First-principles data

According to GLLB-SC, ordered Al₀.₅Ga₀.₅N (P3m1) (+1.2% [112̄0] uniaxial strain) has a calculated smallest valence-to-conduction band gap at the same k-point of 3.946 eV.
At the DFT (LDA) level, CdSiAsP (I212121) shows a calculated smallest valence-to-conduction band gap at the same k-point of 1.016 eV.
At the B3LYP level, Sr₃MoS₆ (P2₁/c) shows a calculated smallest valence-to-conduction band gap at the same k-point of 1.095 eV.
Experimentally, Nb2O5 (orthorhombic, Pbam) at ambient pressure has a band gap of 3.5 eV. According to GW (G0W0 from HSE06), niobia (P1̄) (at 4 gigapascals) has a calculated smallest valence-to-conduction band gap at the same k-point of 4.719 eV.
At the DFT-HSE06 level, KBiN₂ (Fd3̄m) (fixed KTaN₂ cell) shows a calculated smallest valence-to-conduction band gap at the same k-point of 0.494 eV.
At the evGW0@r²SCAN level, AgCNS (C2/c) (+6.75% shear strain between [100] and [010]) shows a calculated smallest valence-to-conduction band gap at the same k-point of 4.196 eV.
In experiments on MgSiO3 (Pbca), the band gap is 8.8 eV (enstatite, 300 K, normal-incidence specular reflectance). At the PBEsol+D3(BJ) level, MgSiO3 (Pbca) shows a calculated smallest valence-to-conduction band gap at the same k-point of 4.703 eV.
According to DFT-HSE06, Cs2Cu2ZrTe4 (C222) (-2.25% biaxial strain in the (001) plane) has a calculated smallest valence-to-conduction band gap at the same k-point of 2.413 eV, an energy relative to the unstrained structure of 6.602 meV atom⁻¹ and a mean in-plane stress σ∥ (positive = tensile) of -1.131 GPa.
Experimentally, ZnGeN2 (Pna21) has a band gap of 3.3 eV (approximate value). According to RS-DDH, orthorhombic zinc germanium dinitride (Pna2₁) has a calculated smallest valence-to-conduction band gap at the same k-point of 3.303 eV.
At the DSH level, LaAgOSe (P4/nmm) shows a calculated smallest valence-to-conduction band gap at the same k-point of 2.607 eV.
In experiments on Cd0.75Hg0.25Te (alloy, F-43m), the optical gap is 1.15 eV (film, electrodeposited as x = 0.72, annealed at 300 C with Hg loss, optical absorption). At the GW (G0W0 from r²SCAN) level, ordered Cd₀.₇₅Hg₀.₂₅Te (Fmm2) (+1.5% uniaxial deformation along [110], cell otherwise fixed) shows a calculated smallest valence-to-conduction band gap at the same k-point of 1.058 eV.
According to WC, RbCoS₂ (R3̄m) has a calculated smallest valence-to-conduction band gap at the same k-point of 0.860 eV.